Compound & Theory & Remark & Substitutional Ag energy relative to the most stable Ag site there [eV] & Energy of the Ag_Rh–V_Rh pair relative to the most stable Ag state there [eV] & ΔE_int for Ag (interstitial or interstitialcy, relative to the most stable Ag state there) [eV] \\
\hline
Ag diffusion within the Σ5 symmetric tilt grain boundary with (210) boundary plane and [001] tilt axis in fcc Rh & RPBE & the same calculation in r2SCAN missed its lab check & 0.00 & 0.77 & 1.02 \\